## amorphous 1:1:2 indium-gallium-zinc oxide, O atom (bonded to 2 In and 1 Zn; to 3 In and 1 Zn without the defect; 3.72 Å from the defect) at an O vacancy holding two H (charge 0; as two H on metals; the missing O was bonded to 2 In and 2 Zn; nearest metals Zn at 1.8 Å, In at 2.2 Å, In at 2.4 Å, Zn at 2.6 Å and Ga at 3.3 Å)
LAK on r²SCAN geometries results
remark: such values missed their lab check; a learned potential made the glass
¹⁷O NMR quadrupolar coupling parameter C_Q: 3.04 MHz

## O vacancy with added S near the amorphous HfO₂/amorphous In₃GaZn₂O₈ interface, z = 0.1 Å into amorphous HfO₂, with z = 0 at interface 1
HSE06 results
remark: one site in one model; one charge is only metastable; the glass itself may hold the carrier; the defect moves or rebonds away from this site; includes a wider rearrangement of the stack; its depth differs with its charge; this method missed its lab check
Fermi level above the amorphous In₃GaZn₂O₈ VBM at which charge states +4 and +3 have equal formation energy: 2.27 eV

## amorphous In-Ga oxide (In:Ga = 1:2), O atom (bonded to 1 In and 2 Ga; 2.94 Å from the defect) at an O vacancy holding one H (charge -1; as H on metal; the missing O was bonded to 2 In and 1 Ga; nearest metals In at 1.6 Å, Ga at 1.8 Å, In at 2.5 Å, Ga at 3.1 Å and Ga at 3.3 Å)
HSE06 on r²SCAN geometries results
remark: such values missed their lab check; a learned potential made the glass; metals trap two of the electrons, and in HSE06 such forms are almost never as stable as charge +1
¹⁷O NMR quadrupolar coupling parameter C_Q: 5.84 MHz

## a free-standing (001) film of 6 cation layers cut from polar orthorhombic (Pca21) ZrO2, polar axis c, with 1 HCl taken up on each face per 27 Å² cell, faces named by its polarization as cut
r²SCAN on r²SCAN+rVV10 geometries results
remark: not checked against measurements; the film left that phase as it relaxed, and what it became depends on the search
surface excess energy per unit area relative to the parent crystal and gaseous HCl at 0 K, averaged over both sides: 0.285 J/m2
excess energy over the bulk monoclinic (P21/c) polymorph and free HCl molecules at 0 K: 129.2 meV per cation

## [Ti(C₂O₄)₂(OH)₂]2- + C₂H₂O₄ = [Ti(C₂O₄)₃]2- + 2 H₂O (aqueous), ligand, in any protonation state: oxalate
ωB97M-V/SMD//B3LYP-D4 with no outer waters results
remark: not checked against measurements, and ωB97M-V/SMD's mean absolute error on binding constants is 9.3 log units
base-10 logarithm of the equilibrium constant at 25 °C: 6.2
standard-state reaction Gibbs free energy (25 °C): -35.4 kJ/mol

## hydrogen-passivated Si(100)-2×1 surface with a single H on every dimer atom, Cu atom (in C5H12CuNO; bonded to O and N, and to 2 Si of the surface) of the adsorbed product of the step Si-H* + Cu(dmap)2 → Si-Cu(dmap)* + Hdmap (dmap = 1-dimethylamino-2-propoxo), adsorbed at an areal density of 0.85/nm²
HSE06 ΔSCF on r²SCAN+rVV10 geometries results
remark: not checked against measurements; the product may have lower forms; less sure for a transition metal in a compound
core-level Cu 2p3/2 binding-energy shift (relative to Cu bonded to 2 O and 2 C in gaseous Cu(hfac)(vtms)): -2.15 eV

## amorphous 2:1:3 indium-gallium-zinc oxide, O atom (bonded to 1 In, 1 Ga and 1 Zn at 1.82 to 2.08 Å), pristine, quenched model 4
r2SCAN results
remark: such values missed their lab check; a learned potential made the glass
¹⁷O NMR quadrupolar coupling parameter C_Q: 4.83 MHz
EFG tensor asymmetry: 0.34

## amorphous SiO2 with 4.1 OH per nm², etch step (*O)2Si(OH)2 + HF(g) + H2O(g) → (*O)SiF(OH)2 + *OH + H2O(g) (HF breaking the Si-O back bond, with H2O as the proton's relay), at a site where one Si atom starts bonded to O at 1.60, O at 1.63, O at 1.64, O at 1.64 Å, 1.45 nm² cell
ωB97M-V//r²SCAN+rVV10 with a CCSD(T) cluster correction results
remark: r2SCAN+rVV10 missed its lab check on barriers; a better way to the gas may need less; one patch of a glass that a learned potential made; one site of one small amorphous model; the surface is metastable, as it has a lower form
overall activation barrier including product desorption (maximum energy increase from any state to a subsequent one): 0.92 eV

## WO₃ (amorphous), one H2 molecule, one amorphous cell, at the diffusion path's bottleneck, nearest atom 3.17 Å from its center in the gas-free matrix, minimum penetrant–matrix distance H–O 3.09 Å
r²SCAN on r²SCAN+rVV10 geometries results
remark: not checked against measurements; a learned potential made the glass; its cells are open ones, with large voids; a lower path may be missing; the top is approximate, as no saddle converged
permeation energy barrier ΔE_perm (top of the easiest pathway through the glass, with the free gas as zero): -0.01 eV
migration energy Em (deepest site to the peak of the lowest-barrier path across the glass): 0.06 eV

## a-In₂O₃, O atom (bonded to 4 In; 3.56 Å from the defect) at an O vacancy (charge +2; the missing O was bonded to 4 In; nearest metals In at 2.5 Å, In at 2.5 Å, In at 2.5 Å, In at 2.7 Å and In at 3.5 Å)
r2SCAN results
remark: such values missed their lab check; a learned potential made the glass
¹⁷O NMR quadrupolar coupling parameter C_Q: -3.15 MHz
EFG tensor asymmetry: 0.41

## MoSi₂ (I4/mmm), interstitial Fe (Feᵢ) diffusion
r2SCAN results
remark: not checked against measurements; may not be converged with the cell's size
formation energy of the highest transition state for Fe migration, referenced to bulk Fe: 6.45 eV

## HfO2 (Pca21), F on O's site next to Y on Hf's site, in its lowest form at each charge
HSE06 results
remark: not checked against measurements
transition level ε(1+/0) measured from the VBM: 0.44 eV
pressure coefficient of ε(+1/0) − EV: -5 meV/GPa
rate of change with pressure of EC − ET for the (+1/0) level: 14 meV/GPa

## hydroxylated anatase TiO₂(001) with 4.7×10¹⁴ cm⁻² terminal OH groups, reaction O-H* + SiH(NMe2)3 → O-SiH(NMe2)2* + HNMe2 (first ligand exchange), lateral cell area of 1.28 nm²
HSE06-D3(BJ)//r²SCAN+rVV10 results
remark: not checked against measurements
E_rxn (separated products vs. separated reactants): -1.17 eV
reaction energy for the lowest-energy site found, between separated reactants and separated products: -1.26 eV
ΔE_rxn from the separated reactants to the adsorbed products, prior to desorption: -1.27 eV
energy needed to release the adsorbed product into the gas phase: 0.10 eV

## oxidation of the Si–Si bond in the silicon cluster model Si(SiH₃)₂F-SiH₃ by ClO⁻ in aqueous solution, 1 M etchant, +3 explicit H2O, multi-step oxidation
ωB97M-V/C-PCM//B3LYP-D4 results
remark: this method missed its lab check; the change with temperature is unreliable; rough, as its top isn't a saddle; only the oxidant's O transfer was searched, and its Cl transfer may be much faster
log10(k_Eyring/s⁻¹) per bond at 80 °C with 1 mol/L etchant: 6.6

## H-covered diamond (111) surface, reaction NH2(g) + H* → NH3(g) (abstraction by a radical) at a surface C atom, lateral cell area of 0.88 nm²
r²SCAN+rVV10 results
remark: not checked against measurements
reactant adsorption energy (negative if bound): -0.19 eV
E_rxn (separated products vs. separated reactants): -0.42 eV
ΔE_rxn from the separated reactants to the adsorbed products, prior to desorption: -0.65 eV
energy needed to release the adsorbed product into the gas phase: 0.24 eV

## isolated Au(ads) at step B (triangular microfacet) of Ti(0001)
PBEsol results
remark: the same calculation in r2SCAN+rVV10 missed its lab check on barriers
upper-terrace diffusion barrier (hopping): 0.083 eV
Ea for hopping along the step foot: 0.187 eV
Ea for step descent by hopping (initial state at the upper step edge): 0.809 eV
Ehrlich–Schwoebel barrier for hopping (step-descent saddle energy minus terrace saddle energy): 0.808 eV
downhill exchange barrier at the step, from the upper edge: 0.263 eV
ES barrier for descent by exchange, E_saddle(step) − E_saddle(terrace): 0.262 eV

## AlN, complex of a Si dopant on an Al site and a Zn dopant on an Al site, charge 0, atom: Si with 4 N at 1.73 to 1.79 Å, part of the defect
r²SCAN ΔSCF results
remark: such values missed their lab check; the frozen core may make Si's shifts 10 to 20% too large
ΔEB(Si 2p) relative to Si_Al (q = +1): -0.64 eV
initial-state contribution to the Si 2p core-level shift relative to substitutional Si on the Al site in charge state +1: -0.64 eV
final-state screening term in ΔEB(Si 2p) relative to Si_Al(q = +1): 0.00 eV

## pristine platinum (111) substrate, N atom (in NH2; bonded to 2 H, and to 2 Pt of the surface) of the adsorbed product of the step NH3 → NH2* + H* (NH3 dissociates at a bond to H), adsorbed at an areal density of 0.94/nm²
RPBE ΔSCF on r²SCAN+rVV10 geometries results
remark: not checked against measurements; the program warned about the relaxation's electronic state; the product may have lower forms
XPS chemical shift of N 1s vs. N bonded to 3 H in NH₃(g) (adsorbate-free surface work function added): -1.59 eV

## In atom dissolved interstitially in amorphous Ru₇₀Ta₃₀, geometry-optimized from the largest cavities, site average
PBEsol on r²SCAN geometries results
remark: the same calculation in r2SCAN missed its lab check; a learned potential made the glass; other atoms move most in some hops; single hops understate the barrier to diffusion
minimum migration energy for one hop: 1.83 eV

## argutite (GeO₂), Ir dopant on a Ge site, charge +1, spin 1, about D2h symmetry, nucleus: Ge with 6 O at 1.85 to 1.92 Å, 2.94 Å from the atom with the most spin, mean of 2 alike
r²SCAN on HSE06 geometries results
germanium-73 quadrupole coupling constant (QCC): 19.7 MHz
site spin magnetisation (Voronoi-cell integration): -0.003 electrons

## MgZnO2 (Pmc21) with Sn on 3.12% of the Mg sites (6.6×10²⁰ cm⁻³), ordered alloy, periodic array of neutral dopants, at the undoped r2SCAN lattice, no spin-orbit coupling
r2SCAN results
remark: not checked against measurements
ΔE on doping of the lowest split VBM level: -0.255 eV
spectral weight of the lowest VBM-derived level: 7 %
energy shift upon doping of the second-lowest component of the split valence band maximum: -0.012 eV
SW of the 2nd-lowest VBM sublevel: 64 %
shift of the third-lowest valence-band-edge sublevel upon doping: 0.118 eV
spectral weight of the third-lowest VBM-derived level: 20 %

## amorphous oxide of Ga and Zn in the atomic ratio 2:1, O atom (neighbours Ga at 1.88 Å (which has 4 O), Zn at 2.01 Å (4 O), Zn at 2.03 Å (4 O), Zn at 2.03 Å (4 O)), pristine, quenched model 4
r²SCAN ΔSCF results
remark: not checked against measurements; a learned potential made the glass
ΔEB(O 1s) with respect to the pristine-film O average: 0.26 eV

## amorphous oxide of In and Ga in the atomic ratio 2:1, In atom (bonded to 5 O at 2.03 to 2.17 Å), pristine, quenched model 7
r2SCAN results
remark: such values missed their lab check, which had only other elements; a learned potential made the glass
¹¹⁵In quadrupolar coupling constant C_Q: -228 MHz
EFG tensor asymmetry: 0.41

## HfSiO4 (I41/amd), N on O's site next to Y on Hf's site, in its lowest form at each charge
r2SCAN results
remark: the supercell may bias an open shell's anisotropy; not checked against measurements
formation energy sensitivity to equibiaxial tensile strain in the (001) plane for the defect with charge 0, ∂E_form/∂ε: -224 meV/%
lowest slope of formation energy vs. tensile strain among defect orientations, uniaxial stress along [100], charge 0: -135 meV/%
dE_f/dε for uniaxial stress ∥ [100] (ε > 0 in tension, q = 0, max. over orientations): -77 meV/%